compound	symmetry	system	method	remark	net spin magnetization integrated over the cell [μ_B]	maximum site-projected spin moment [μ_B]
full-Heusler TaFe2Al	Fm-3m	Mn substituting for Fe, 1 in 16	revTPSS	doubtful	0.337	0.194
Ga3Al2P4As	Imm2	neutral Al-on-P antisite (next to 3 Al and 1 Ga), 30-atom cell	rSCAN	doubtful: the moment doesn't fit the electron count, so bands are partly filled on this k-mesh	1.093	0.106